DFT results

We ran HSE06+D3(BJ) on a V_O carrying 2 extra F atoms near the amorphous HfO2/single-layer WS2 interface (d_int = 1.1 Å (in a-HfO2, from interface #1)) (remark: one site in one model; shallow levels aren't counted) and found that its energetically favored charge state across the whole bandgap of monolayer (ML) WS2 is 0.00 e.